Simulation summary

Q: What does LDA (VWN) give for Ga1 In1 P1 Sb1 (Pmm2)?
A: The computed energy gap is 0.00 eV.

As measured, unstrained GaSb (ZnS type, F-43m) has a band gap of 0.7 eV (298 K).
Task: estimate the SCAN result for zinc-blende GaSb ((001) plane strained biaxially by +3%).
Answer: computed energy gap 0.00 eV